DFT results

Ti2TaSn (space group P42/mmc), -2% biaxial strain in the (001) plane by SevenNet-l3i5 (machine-learned potential) => average volume per atom 17.9 Å3/atom